First-principles data

Crystal  Space group  Case  Method  Remark  Result
ScGaSi2O7  #5  -  SevenNet-l3i5 (machine-learned potential)  -  average volume per atom 11 A^3/atom
Sc-Fe-In compound Sc2FeIn  #123  (110) face, 9.0 Å film  r²SCAN  doubtful  surface energy 1.6 J/m²
La2AuP2O (110)  #12  8.0 Å film  vdW-DF-C09  doubtful: it includes the strain energy of another functional's geometry  surface energy 1.4 J/m²
Hf-Cu-Zn compound Hf4CuZn  #123  -  PBEsol  -  average volume per atom 19 A^3/atom
lanthanum palladium aluminum silicide La2Pd4Al3Si  #115  Pt at the Pd position (Pt_Pd) (site 2 of 3), 1 in 16  PBEsol  -  substitutional energy -0.5 eV
Ti-Ni-Cu compound TiNi5Cu2  #139  neutral Cu vacancy (V_Cu), 32-atom cell  LDA  -  density of states within about 0.4 eV of the Fermi energy 0.937 states/eV per atom
rocksalt uranium monobismuthide  -  -  LDA  -  magnetic moment 1.3 Bohr magnetons per atom
potassium tin hafnium selenide K2SnHfSe4  #10  Ga at the Sn position (Ga_Sn), 1 in 4  PET-MAD-S 1.6 (machine-learned potential)  -  substitutional energy 0.3 eV
rhodium platinum nickel germanide RhPtNi2Ge2  #99  -  LDA  -  density of states within about 0.4 eV of the Fermi energy 0.498 states/eV per atom
Mg-Fe-Pd-In compound Mg6FePd5In2  #12  middle pair  SOGGA  -  density of states within about 0.4 eV of the Fermi energy 0.522 states/eV per atom; spin polarization P close to the Fermi level -30.07 %; net μ_spin per cell 4.164 μ_B; maximum spin magnetic moment on a single atom 2.304 μ_B
Pb4SSe2Te  P4/mmm  -  SevenNet-0 (machine-learned potential)  -  ΔEf -0.5 eV/atom
lithium rhodium gallium oxide LiRh4GaO8  #216  neutral Ga on the Li site (Ga_Li), 56-atom cell, from the pure elements  PBEsol  -  defect formation enthalpy ΔHf 2.5 eV